Relaxed structures from a DFT study of these cases:
- an N vacancy with added 2 F near the interface of HfO2 on GaN(0001)
- an N vacancy near the interface of HfO2 on GaN(0001)

They can include metastable forms and reference structures, such as a clean host or a free molecule. Learned potentials proposed many of the starting structures, and made any amorphous part.

A periodic cell (F2Ga75H4Hf36N74O73, charge -1), relaxed in r2SCAN:
264
Lattice="11.4785 0 0 -0.4415 11.47 0 0.3635 -0.1144 23.3649" pbc="T T T"
N 6.709 0.422 0.078
N 0.563 1.608 0.13
N 8.899 2.599 0.053
N 5.755 3.39 0.067
N 2.55 4.002 0.141
N 4.878 6.393 0.123
N 10.259 7.875 0.079
N 0.986 10.264 0.111
N 10.947 4.735 0.158
N 1.843 7.049 0.187
N 7.005 8.634 0.207
N 4.161 9.352 0.201
N 3.64 0.993 0.299
N 7.994 5.637 0.255
N 9.317 10.935 0.306
Ga 4.355 4.579 0.721
Ga 0.545 8.445 0.708
Ga 8.824 9.077 0.702
Ga 2.788 10.604 0.74
Ga 8.466 0.847 0.789
Ga 5.37 1.633 0.841
Ga 10.689 2.914 0.773
Ga 7.521 3.792 0.776
Ga 1.232 5.281 0.812
Ga 9.813 6.125 0.818
Ga 5.836 10.083 0.835
Ga 2.228 2.215 0.879
Ga 3.558 7.625 0.912
Ga 6.626 6.859 0.952
Ga -0.348 11.401 0.957
N 8.441 0.757 2.748
N 7.545 3.815 2.748
N 4.422 4.573 2.709
N 0.487 8.395 2.708
N 8.86 9.135 2.708
N 2.711 10.671 2.733
N 5.348 1.538 2.777
N 2.24 2.244 2.808
N 10.641 2.988 2.754
N 1.323 5.315 2.77
N 9.737 6.106 2.768
N 6.642 6.856 2.848
N 3.558 7.622 2.831
N 5.809 9.973 2.786
N 11.076 11.419 2.855
Ga 6.68 0.273 3.423
Ga 3.583 0.975 3.405
Ga 0.471 1.747 3.45
Ga 8.869 2.531 3.407
Ga 5.765 3.329 3.393
Ga 2.674 4.045 3.378
Ga 11.033 4.79 3.38
Ga 7.989 5.584 3.439
Ga 4.868 6.324 3.426
Ga 1.768 7.105 3.398
Ga 10.193 7.893 3.377
Ga 7.112 8.665 3.417
Ga 4.037 9.427 3.394
Ga 0.958 10.148 3.405
Ga 9.286 10.907 3.404
N 5.758 3.304 5.344
N 2.68 4.029 5.323
N 11.015 4.794 5.332
N 10.169 7.874 5.341
N 4.017 9.405 5.339
N 6.661 0.234 5.363
N 3.569 0.973 5.353
N 0.457 1.75 5.387
N 8.847 2.516 5.367
N 7.966 5.585 5.388
N 4.881 6.331 5.36
N 1.773 7.093 5.367
N 7.097 8.638 5.375
N 0.918 10.156 5.356
N 9.29 10.91 5.357
Ga 1.316 5.258 5.92
Ga 8.424 0.721 6.011
Ga 5.336 1.51 5.983
Ga 2.238 2.249 5.987
Ga 10.608 3.023 6.027
Ga 7.519 3.795 6.01
Ga 4.425 4.562 6.006
Ga 9.736 6.097 6.016
Ga 6.63 6.86 6.034
Ga 3.575 7.624 5.953
Ga 0.437 8.388 5.984
Ga 8.858 9.138 6.042
Ga 5.771 9.916 6.006
Ga 2.686 10.656 5.998
Ga 11.056 11.425 6
N 1.292 5.22 7.848
N 5.343 1.501 7.919
N 2.233 2.234 7.925
N 4.407 4.571 7.944
N 3.551 7.613 7.9
N 5.752 9.9 7.947
N 2.671 10.635 7.934
N 11.05 11.42 7.944
N 8.421 0.696 7.955
N 10.604 3.014 7.988
N 7.504 3.792 7.959
N 9.72 6.098 7.976
N 6.595 6.864 7.992
N 0.436 8.364 7.957
N 8.868 9.131 7.999
Ga 1.768 7.038 8.236
Ga 3.579 0.959 8.526
Ga 6.644 0.206 8.59
Ga 0.477 1.721 8.598
Ga 8.819 2.486 8.57
Ga 5.712 3.292 8.596
Ga 2.666 4.016 8.592
Ga 11.024 4.816 8.623
Ga 7.939 5.592 8.591
Ga 7.085 8.658 8.638
Ga 3.997 9.372 8.623
Ga 0.899 10.159 8.602
Ga 4.808 6.338 8.673
Ga 10.173 7.858 8.715
Ga 9.312 10.913 8.663
F 2.005 6.413 9.977
N 3.639 0.924 10.429
N 6.657 0.2 10.524
N 8.791 2.473 10.515
N 5.686 3.309 10.533
N 2.721 3.906 10.526
N 7.888 5.603 10.535
N 0.878 10.233 10.52
N 0.496 1.743 10.556
N 10.982 4.829 10.622
N 4.721 6.382 10.637
N 7.094 8.686 10.577
N 4.001 9.36 10.565
N 9.327 10.929 10.63
N 10.226 7.866 10.678
Ga 7.46 3.783 11.028
Ga 5.353 1.497 11.144
Ga 2.346 2.139 11.096
Ga 10.574 2.979 11.072
Ga 6.535 6.922 11.092
Ga 2.68 10.662 11.082
Ga 8.388 0.667 11.188
Ga 11.527 -0.03 11.299
Ga 1.32 4.954 11.277
Ga 9.609 6.124 11.321
Ga 3.253 7.65 11.346
Ga 0.64 8.44 11.273
Ga 5.733 9.932 11.265
Ga 4.376 4.58 11.375
Ga 8.868 9.141 11.362
O 2.331 5.89 12.458
O 10.377 2.448 12.849
F 0.832 3.838 12.786
O 5.416 1.309 12.947
O 2.588 2.03 12.943
O 7.47 3.664 12.89
O 6.406 7.001 12.939
H 8.806 9.227 12.915
O 2.596 10.866 12.891
O 8.248 0.601 13.115
O 8.998 6.126 13.121
O 5.726 9.983 13.14
O 0.377 0.074 13.16
O 4.805 4.444 13.236
O 0.459 8.718 13.214
O 3.415 8.071 13.282
Hf 0.742 2.021 13.844
Hf 1.598 7.139 13.832
Hf 8.727 2.466 13.922
Hf 6.789 5.301 14.014
Hf 3.942 0.818 14.08
Hf 5.18 8.169 14.212
Hf 1.246 10.244 14.386
O 0.043 5.942 14.557
Hf 6.949 11.052 14.655
O 5.138 6.285 14.865
O 8.845 4.184 15.004
Hf 9.563 6.262 15.026
O 6.897 9.007 15.003
O 1.899 0.85 15.161
O 1.502 3.28 15.236
Hf 4.063 4.572 15.174
O 3.121 10.509 15.235
O 2.528 5.971 15.348
O 10.43 1.92 15.398
O 5.671 0.345 15.555
O 7.786 1.721 15.613
O 4.173 2.433 15.552
O 1.494 8.297 15.585
O 6.058 4.142 15.716
O 7.61 6.421 15.707
O -0.102 10.231 15.877
O 8.595 10.705 15.928
Hf 0.79 4.886 16.191
O 4.31 8.43 16.218
O 9.777 7.969 16.252
Hf 10.697 0.234 16.659
Hf 6.058 2.166 16.727
O 10.066 5.26 16.743
Hf 7.843 8.739 16.707
Hf 2.514 2.076 16.882
Hf 9.378 3.176 16.866
Hf 4.27 10.422 16.867
Hf 2.926 7.204 17.007
O 2.581 4.201 17.114
O 4.544 5.651 17.159
Hf 0.054 8.638 17.207
O 6.321 10.116 17.183
Hf 6.667 5.482 17.426
O 0.792 6.52 17.451
O 0.868 1.244 17.634
O 7.528 3.506 17.577
O 11.408 3.684 17.605
O 3.535 0.438 17.753
O 9.814 1.519 18.044
O 6.798 7.489 18.006
O 2.039 8.906 17.969
O 4.375 2.726 18.201
O 10.655 10.259 18.207
O 6.156 0.872 18.328
Hf 10.489 5.652 18.737
O 8.501 5.878 18.663
O 8.271 9.483 18.696
Hf 3.709 4.62 18.81
O 4.478 9.894 18.897
O 3.087 6.658 19.028
O 10.66 7.665 19.1
Hf 11.527 2.357 19.197
O 5.783 4.872 19.231
Hf 6.466 10.52 19.184
O 1.964 3.274 19.406
Hf 4.378 1.027 19.628
O 10.065 3.821 19.601
Hf 7.959 7.532 19.777
Hf 2.92 8.943 19.759
Hf 9.715 10.479 19.951
O 11.466 0.602 20.302
O 8.426 0.173 20.416
O 6.518 8.916 20.49
O 2.489 10.74 20.46
O 5.572 2.462 20.705
O 5.808 0.033 20.765
O 1.468 7.976 20.914
O 3.836 4.702 20.982
O 9.927 5.992 20.998
O 9.129 8.719 20.986
O 2.861 1.597 21.14
Hf 6.09 4.38 21.137
O 1.202 5.306 21.058
O 4.081 7.895 21.085
O 7.915 3.457 21.235
O 6.889 6.421 21.183
O 11.233 9.868 21.217
O 11.556 2.89 21.301
Hf 10.935 7.804 21.266
Hf 7.155 1.342 21.496
Hf 2.009 3.43 21.488
Hf 2.688 6.463 21.516
Hf 1.466 -0.024 21.596
Hf 9.926 4.025 21.629
Hf 5.807 8.015 22.08
H 3.984 0.989 22.648
H 8.22 5.767 22.634
H 9.768 10.837 22.658

A periodic cell (F2Ga75H4Hf36N74O73, net moment 1 μB), relaxed in r2SCAN:
264
Lattice="11.4785 0 0 -0.4415 11.47 0 0.3635 -0.1144 23.3649" pbc="T T T"
N 6.71 0.401 0.083
N 8.936 2.58 0.062
N 5.777 3.342 0.071
N 2.56 3.955 0.104
N 10.971 4.709 0.138
N 4.893 6.352 0.098
N 1.828 7.009 0.117
N 10.243 7.861 0.096
N 0.99 10.234 0.109
N 0.556 1.56 0.167
N 6.99 8.618 0.205
N 4.161 9.325 0.212
N 8.003 5.618 0.259
N 9.317 10.907 0.32
N 3.663 0.953 0.36
Ga 4.367 4.541 0.702
Ga 0.552 8.412 0.692
Ga 8.803 9.061 0.712
Ga 8.473 0.825 0.776
Ga 10.722 2.888 0.793
Ga 7.541 3.767 0.769
Ga 1.256 5.247 0.779
Ga 9.827 6.094 0.81
Ga 5.833 10.062 0.838
Ga 2.792 10.572 0.756
Ga 5.385 1.599 0.874
Ga 2.236 2.177 0.874
Ga 6.622 6.84 0.931
Ga 3.551 7.579 0.866
Ga -0.351 11.36 0.977
N 8.455 0.739 2.745
N 7.564 3.793 2.745
N 4.437 4.548 2.702
N 1.346 5.294 2.749
N 0.502 8.37 2.7
N 8.866 9.116 2.714
N 2.72 10.645 2.749
N 5.367 1.517 2.805
N 2.256 2.228 2.813
N 10.663 2.975 2.767
N 9.761 6.079 2.763
N 6.654 6.833 2.838
N 3.568 7.594 2.802
N 5.816 9.954 2.793
N -0.39 11.392 2.873
Ga 6.7 0.25 3.425
Ga 3.596 0.954 3.401
Ga 0.492 1.725 3.448
Ga 8.889 2.511 3.398
Ga 5.786 3.312 3.389
Ga 2.69 4.028 3.374
Ga 11.065 4.775 3.38
Ga 8.007 5.565 3.419
Ga 4.879 6.305 3.41
Ga 1.786 7.081 3.381
Ga 10.205 7.872 3.36
Ga 7.117 8.642 3.405
Ga 4.047 9.396 3.386
Ga 0.972 10.123 3.405
Ga 9.294 10.889 3.403
N 5.788 3.288 5.346
N 2.701 4.026 5.332
N 11.061 4.785 5.344
N 10.185 7.859 5.33
N 4.033 9.384 5.348
N 6.686 0.214 5.369
N 3.588 0.961 5.356
N 0.485 1.736 5.391
N 8.878 2.5 5.363
N 7.996 5.568 5.374
N 4.9 6.323 5.36
N 1.796 7.085 5.362
N 7.111 8.623 5.365
N 0.94 10.146 5.358
N 9.309 10.901 5.359
Ga 1.353 5.269 5.94
Ga 8.446 0.711 6.008
Ga 5.358 1.489 5.968
Ga 2.263 2.241 5.977
Ga 10.638 3.01 6.016
Ga 7.557 3.78 5.992
Ga 4.457 4.547 5.988
Ga 9.764 6.079 5.999
Ga 6.665 6.844 6.007
Ga 3.587 7.608 5.959
Ga 0.453 8.378 5.958
Ga 8.87 9.127 6.017
Ga 5.791 9.898 5.999
Ga 2.707 10.647 5.992
Ga 11.077 11.413 5.989
N 5.365 1.473 7.91
N 2.264 2.246 7.926
N 7.562 3.776 7.946
N 4.459 4.553 7.936
N 1.35 5.265 7.903
N 3.567 7.603 7.943
N 0.44 8.377 7.919
N 5.774 9.885 7.95
N 2.695 10.642 7.945
N 11.078 11.42 7.946
N 8.447 0.692 7.961
N 10.646 3.007 7.982
N 9.764 6.076 7.966
N 6.653 6.849 7.971
N 8.87 9.132 7.976
Ga 1.774 7.078 8.285
Ga 3.601 0.971 8.533
Ga 5.78 3.257 8.539
Ga 6.671 0.191 8.585
Ga 0.513 1.72 8.582
Ga 8.867 2.474 8.572
Ga 2.702 4.028 8.557
Ga 11.072 4.801 8.625
Ga 7.988 5.571 8.588
Ga 4.884 6.328 8.616
Ga 10.169 7.855 8.645
Ga 7.102 8.641 8.632
Ga 4.022 9.383 8.616
Ga 0.92 10.15 8.567
Ga 9.335 10.904 8.643
F 1.359 6.924 10.167
N 6.683 0.187 10.53
N 3.625 0.973 10.454
N 8.854 2.446 10.54
N 5.776 3.248 10.464
N 2.729 4.037 10.505
N 7.974 5.563 10.536
N 0.915 10.149 10.509
N 0.551 1.726 10.553
N 11.057 4.76 10.606
N 4.875 6.341 10.578
N 10.121 7.865 10.602
N 7.083 8.667 10.584
N 4.026 9.404 10.571
N 9.362 10.918 10.614
Ga 7.523 3.76 11.047
Ga 2.358 2.226 11.123
Ga 10.63 2.957 11.055
Ga 6.67 6.875 11.146
Ga 2.69 10.685 11.111
Ga 8.418 0.651 11.18
Ga 5.377 1.478 11.152
Ga 4.501 4.528 11.173
Ga 11.564 -0.027 11.282
Ga 1.359 5.098 11.315
Ga 9.703 6.076 11.343
Ga 3.593 7.66 11.318
Ga 0.291 8.519 11.269
Ga 8.819 9.15 11.344
Ga 5.761 9.938 11.292
F 0.29 6.549 12.277
O 10.617 2.816 12.923
O 7.535 3.642 12.908
H 8.849 9.223 12.896
O 2.527 11.035 12.885
O 5.383 1.297 12.955
O 2.511 2.339 13.001
O 4.878 4.258 12.985
O 2.224 5.23 13.006
O 6.416 6.911 12.984
O 0.342 0.119 13.142
O 8.323 0.621 13.105
O 9.146 6.162 13.112
O 0.688 8.783 13.058
O 5.676 9.944 13.149
O 3.428 7.939 13.22
Hf 8.842 2.475 13.92
Hf 1.544 7.058 13.883
Hf 0.73 1.968 13.999
Hf 6.569 5.123 14.083
Hf 3.94 0.853 14.16
Hf 5.193 8.048 14.241
Hf 1.267 10.238 14.401
Hf 3.492 4.417 14.45
Hf 6.907 11.103 14.648
O 4.794 6.069 14.669
O 11.452 6.007 14.76
Hf 9.455 6.197 15.046
O 6.863 9.034 14.994
O 8.891 4.133 15.06
O 1.894 0.843 15.186
O 1.535 3.442 15.207
O 3.125 10.493 15.2
O 10.474 1.886 15.384
O 5.602 0.424 15.543
O 7.782 1.728 15.542
O 4.015 2.538 15.477
O 2.447 5.971 15.451
O 1.453 8.299 15.514
O 7.453 6.368 15.607
O 6.029 4.119 15.752
O -0.149 10.189 15.826
O 8.572 10.75 15.883
O 9.709 7.957 16.25
O 4.326 8.426 16.165
Hf 0.73 4.961 16.352
Hf 10.722 0.207 16.689
Hf 6.013 2.253 16.697
Hf 7.86 8.867 16.682
Hf 9.36 3.155 16.919
O 9.974 5.243 16.873
Hf 4.239 10.447 16.876
Hf 2.527 2.226 17.044
Hf 2.993 7.193 17.013
O 6.275 10.204 17.146
Hf 0.005 8.614 17.195
O 4.664 5.888 17.315
O 2.463 4.359 17.36
Hf 6.688 5.496 17.426
O 0.854 1.212 17.568
O 7.526 3.478 17.592
O 11.412 3.608 17.613
O 0.692 6.599 17.564
O 3.552 0.537 17.722
O 6.905 7.537 17.928
O 2.04 8.927 17.894
O 9.804 1.458 18.06
O 4.447 2.857 18.107
O 10.642 10.229 18.213
O 6.102 0.925 18.34
O 8.215 9.603 18.687
Hf 3.841 4.763 18.799
O 8.427 5.822 18.817
Hf 10.412 5.649 18.864
O 4.443 9.85 18.857
O 3.079 6.749 19.075
O 10.381 7.681 19.145
Hf 11.536 2.279 19.197
Hf 6.394 10.595 19.181
O 2.159 2.722 19.322
O 5.875 4.887 19.26
Hf 4.324 1.188 19.624
O 10.07 3.739 19.627
Hf 7.947 7.612 19.718
Hf 2.862 8.969 19.729
Hf 9.65 10.51 19.968
O 11.407 0.593 20.331
O 8.36 0.205 20.444
O 6.452 8.944 20.45
O 2.355 10.755 20.369
O 5.711 0.092 20.749
O 5.548 2.54 20.688
O 1.352 5.135 20.686
O 1.338 7.922 20.831
O 3.896 4.728 20.958
O 9.036 8.785 21.036
O 10.068 5.914 21.077
O 3.997 7.941 21.13
Hf 6.153 4.444 21.165
O 6.913 6.479 21.177
O 11.682 2.881 21.288
O 7.929 3.451 21.27
Hf 10.833 7.859 21.304
O 11.173 9.889 21.251
O 2.958 1.512 21.35
Hf 2.149 3.367 21.415
Hf 2.618 6.46 21.389
Hf 7.084 1.37 21.513
Hf 1.44 -0.029 21.63
Hf 9.984 3.941 21.659
Hf 5.786 8.027 22.048
H 8.261 5.743 22.633
H 3.991 0.944 22.706
H 9.785 10.793 22.674

A periodic cell (F2Ga75H4Hf36N74O73, charge +1), relaxed in r2SCAN:
264
Lattice="11.4785 0 0 -0.4415 11.47 0 0.3635 -0.1144 23.3649" pbc="T T T"
N 6.717 0.409 0.07
N 8.943 2.591 0.055
N 5.779 3.356 0.062
N 2.563 3.965 0.1
N 10.979 4.719 0.13
N 4.898 6.361 0.096
N 1.836 7.017 0.122
N 10.252 7.866 0.088
N 0.996 10.243 0.101
N 0.565 1.574 0.157
N 7.001 8.624 0.196
N 4.168 9.333 0.207
N 8.014 5.624 0.251
N 9.326 10.915 0.315
N 3.667 0.963 0.351
Ga 4.37 4.55 0.699
Ga 0.559 8.42 0.688
Ga 8.815 9.067 0.708
Ga 2.798 10.581 0.748
Ga 8.481 0.834 0.766
Ga 10.728 2.9 0.787
Ga 7.546 3.775 0.762
Ga 1.262 5.255 0.782
Ga 9.837 6.101 0.808
Ga 5.843 10.069 0.828
Ga 5.391 1.609 0.861
Ga 2.243 2.187 0.873
Ga 6.633 6.846 0.925
Ga 3.558 7.588 0.868
Ga -0.34 11.372 0.972
N 8.468 0.748 2.736
N 7.574 3.8 2.738
N 4.444 4.554 2.7
N 0.514 8.376 2.699
N 8.882 9.121 2.711
N 2.728 10.653 2.744
N 5.377 1.524 2.794
N 2.266 2.238 2.813
N 10.676 2.985 2.766
N 1.357 5.302 2.751
N 9.777 6.086 2.764
N 6.668 6.839 2.831
N 3.579 7.602 2.804
N 5.829 9.961 2.784
N -0.376 11.4 2.869
Ga 6.713 0.259 3.411
Ga 3.607 0.962 3.392
Ga 0.502 1.732 3.445
Ga 8.901 2.519 3.389
Ga 5.797 3.318 3.378
Ga 2.698 4.037 3.376
Ga 11.081 4.782 3.385
Ga 8.021 5.57 3.411
Ga 4.893 6.31 3.4
Ga 1.798 7.088 3.38
Ga 10.221 7.878 3.361
Ga 7.131 8.649 3.392
Ga 4.059 9.406 3.375
Ga 0.982 10.127 3.403
Ga 9.307 10.897 3.393
N 5.802 3.291 5.338
N 2.708 4.037 5.343
N 10.209 7.864 5.341
N 4.049 9.395 5.339
N 6.702 0.224 5.357
N 3.599 0.969 5.351
N 0.498 1.739 5.392
N 8.896 2.508 5.358
N 11.086 4.793 5.357
N 8.016 5.571 5.368
N 4.92 6.324 5.352
N 1.815 7.091 5.367
N 7.13 8.628 5.355
N 0.951 10.143 5.364
N 9.325 10.906 5.353
Ga 3.611 7.615 5.937
Ga 8.463 0.718 5.994
Ga 5.371 1.493 5.955
Ga 2.275 2.247 5.972
Ga 10.654 3.017 6.012
Ga 7.571 3.784 5.98
Ga 4.471 4.548 5.976
Ga 1.373 5.288 5.962
Ga 9.781 6.082 5.996
Ga 6.685 6.848 5.987
Ga 0.478 8.374 5.975
Ga 8.888 9.133 6.006
Ga 5.811 9.907 5.976
Ga 2.717 10.654 5.979
Ga 11.091 11.416 5.984
N 5.377 1.474 7.9
N 2.276 2.253 7.927
N 7.574 3.777 7.938
N 4.472 4.548 7.929
N 3.615 7.611 7.916
N 5.8 9.896 7.931
N 2.701 10.646 7.936
N 11.093 11.418 7.947
N 8.465 0.698 7.951
N 10.665 3.018 7.986
N 1.378 5.298 7.959
N 9.784 6.076 7.971
N 6.68 6.849 7.955
N 0.477 8.36 7.966
N 8.891 9.135 7.971
Ga 1.842 7.098 8.327
Ga 3.614 0.972 8.52
Ga 5.794 3.255 8.528
Ga 6.69 0.2 8.566
Ga 0.525 1.722 8.573
Ga 8.882 2.479 8.56
Ga 2.722 4.026 8.565
Ga 11.092 4.808 8.63
Ga 8.006 5.568 8.571
Ga 4.917 6.32 8.571
Ga 10.184 7.856 8.637
Ga 7.119 8.643 8.607
Ga 4.045 9.399 8.566
Ga 0.932 10.152 8.574
Ga 9.347 10.909 8.634
F 2.055 7.145 10.341
N 3.638 0.953 10.442
N 6.692 0.189 10.515
N 0.555 1.731 10.546
N 8.86 2.446 10.531
N 5.785 3.242 10.457
N 2.747 4.013 10.514
N 7.987 5.557 10.523
N 4.894 6.311 10.544
N 4.024 9.405 10.526
N 0.914 10.149 10.523
N 11.081 4.77 10.627
N 10.119 7.86 10.595
N 7.077 8.662 10.563
N 9.364 10.918 10.609
Ga 7.529 3.756 11.038
Ga 5.384 1.472 11.143
Ga 2.369 2.192 11.118
Ga 10.628 2.953 11.052
Ga 6.698 6.865 11.132
Ga 2.692 10.679 11.111
Ga 8.422 0.654 11.177
Ga 4.513 4.501 11.183
Ga 3.778 7.676 11.232
Ga 11.558 -0.007 11.284
Ga 9.705 6.073 11.331
Ga 0.194 8.606 11.338
Ga 8.798 9.157 11.332
Ga 5.767 9.95 11.263
Ga 1.367 4.971 11.392
F 0.51 6.652 12.08
O 5.371 1.29 12.944
O 10.61 2.821 12.918
O 7.533 3.665 12.896
H 8.839 9.22 12.883
O 2.515 11.003 12.883
O 2.495 2.298 12.988
O 4.87 4.262 12.995
O 2.221 5.196 13.034
O 6.396 6.922 12.959
O 3.368 7.84 13.024
O 0.325 0.121 13.142
O 8.307 0.625 13.099
O 9.182 6.202 13.094
O 0.62 8.782 13.107
O 5.616 9.925 13.11
Hf 8.828 2.482 13.917
Hf 1.523 7.044 13.896
Hf 0.719 1.968 14.003
Hf 3.925 0.846 14.146
Hf 6.563 5.141 14.078
Hf 5.148 8.084 14.201
Hf 1.242 10.246 14.422
Hf 3.53 4.422 14.506
O 4.786 6.113 14.648
O 11.448 5.971 14.693
Hf 6.902 11.112 14.659
O 8.853 4.146 15.05
Hf 9.452 6.208 15.04
O 6.826 9.022 14.961
O 1.877 0.834 15.187
O 1.54 3.436 15.196
O 3.115 10.487 15.187
O 10.452 1.9 15.381
O 2.443 5.977 15.445
O 5.586 0.42 15.531
O 7.76 1.723 15.527
O 4.002 2.517 15.482
O 1.458 8.301 15.504
O 7.453 6.378 15.602
O 5.959 4.13 15.717
O 11.311 10.184 15.841
O 8.553 10.737 15.863
O 4.3 8.429 16.12
O 9.699 7.954 16.239
Hf 0.725 4.949 16.333
Hf 10.697 0.206 16.691
Hf 5.986 2.249 16.69
Hf 7.827 8.836 16.66
O 9.993 5.247 16.841
Hf 9.348 3.165 16.914
Hf 4.229 10.45 16.869
Hf 2.973 7.199 17.014
Hf 2.509 2.214 17.053
O 6.269 10.196 17.116
Hf -0.01 8.613 17.218
O 2.463 4.352 17.334
O 4.639 5.886 17.299
Hf 6.657 5.503 17.417
O 0.707 6.596 17.527
O 0.829 1.208 17.562
O 7.496 3.493 17.553
O 11.407 3.611 17.606
O 3.535 0.527 17.723
O 6.868 7.535 17.924
O 2.024 8.93 17.897
O 9.777 1.469 18.046
O 4.433 2.85 18.108
O 10.625 10.24 18.213
O 6.087 0.908 18.311
O 8.207 9.584 18.665
Hf 3.824 4.759 18.798
Hf 10.414 5.652 18.848
O 8.433 5.84 18.775
O 4.444 9.827 18.836
O 3.07 6.747 19.07
O 10.436 7.688 19.114
Hf 11.518 2.281 19.195
O 5.861 4.889 19.248
Hf 6.391 10.583 19.162
O 2.128 2.737 19.31
Hf 4.318 1.176 19.627
O 10.053 3.746 19.611
Hf 7.927 7.607 19.714
Hf 2.862 8.964 19.73
Hf 9.642 10.503 19.965
O 11.399 0.59 20.325
O 8.354 0.194 20.422
O 6.45 8.944 20.445
O 2.368 10.757 20.365
O 5.712 0.082 20.73
O 5.55 2.53 20.677
O 1.352 5.142 20.694
O 1.351 7.924 20.843
O 3.892 4.718 20.953
O 10.06 5.923 21.048
O 9.041 8.765 21.01
O 4.004 7.935 21.123
Hf 6.145 4.436 21.159
O 6.907 6.473 21.167
O 11.171 9.886 21.244
O 2.954 1.521 21.331
O 11.661 2.885 21.277
O 7.925 3.445 21.258
Hf 10.844 7.854 21.297
Hf 2.13 3.369 21.422
Hf 2.628 6.457 21.402
Hf 7.088 1.362 21.497
Hf 1.441 -0.032 21.62
Hf 9.973 3.948 21.65
Hf 5.787 8.029 22.05
H 8.269 5.755 22.626
H 3.991 0.955 22.698
H 9.799 10.8 22.669
